DFT results

* V2CoNiSiGe (I212121): SevenNet-l3i5 (machine-learned potential) volume 13.9 Å³/atom
* Ag, (110) surface plane, 7.1-Å-thick slab: LDA mean distance to the nearest neighbour 2.763 Å, distance between the film's outermost nuclei 5.512 Å, shortest distance between two atoms 2.756 Å
* PdNi3Si4 (Pm, no. 6), Zn incorporated on the Ni sublattice (site 3 of 3), Zn doping level: 8.33%: PBEsol lattice constant a 5.247 Å, lattice constant b 3.413 Å, lattice constant c 5.680 Å, mean distance from the doped site to its 10 nearest neighbours 2.579 Å, change in volume per atom 1.555 %
* SiGe5N8 (Pm), C substituting for N (site 4 of 8), 1 in 16: PBEsol+D3 net spin moment of the cell 1 μB, largest spin moment on one atom 0.733 μB
* MgZnO2 (P3m1), Cu substituting for Mg (site 1 of 3), 1 in 9: PBEsol net spin moment of the cell 0.999 μB, largest spin moment on one atom 0.592 μB
* Li2VMoO4 (P-1): PBEsol volume 8.5 Å³/atom
* SrPbHfTiO6 (Pmmm, no. 47): r²SCAN hole mass (harmonic mean over directions) 0.507 m_e
* zinc-blende CdSe (F-43m), As substituting for Se, 1 in 16: r²SCAN lattice constant a 6.134 Å, mean distance from the doped site to its 4 nearest neighbours 2.588 Å, change in volume per atom -0.176 %
* VNbO4 (Imm2, no. 44), (100) surface plane, 8.0-Å-thick slab: PBE surface energy 0.47 J/m2
* HfZrSe2Te2 (C2/m, no. 12): rev-vdW-DF2 density of states within about 0.2 eV of the Fermi level 0.151 states/eV per atom, shear modulus (Hill average) 20.52 GPa, Young's modulus (Hill average) 49.70 GPa
* MnFe6 (C2/m), (001) surface, 14.4 Å film: MEAM (force field) surface energy 2.36 J/m2
* Al2SbAs (P-4m2), In substituting for Al, 1 in 16: PET-OMAD-S (machine-learned potential) substitution energy 0.31 eV